Simulation summary

| Formula | Method | Remark | 0 K thermochemical threshold energy [eV] |
|---|---|---|---|
| gas-phase dissociative ionization e⁻ + FeCp2 → FeCp + Cp⁺ + 2 e⁻ | B2GP-PLYP-D3(BJ)//ωB97X-D3(BJ) | not checked against measurements; a ground state's spin is unsure | 12.93 |